Simulation summary

1. gas-phase reaction In(iPrCp) → In + iPrCp: PBE0-D3(BJ) minimum In-C distance to the leaving ligand in the reactant 2.601 Å, largest In-C separation between the centre and the leaving ligand in the reactant 2.628 Å, total Wiberg-Mayer bond order to the leaving ligand 1.15, atoms-in-molecules (AIM) charge on the leaving ligand in the reactant -0.53 e, non-ZPE-corrected dissociation energy to fragments in their unrelaxed geometries 336 kJ mol⁻¹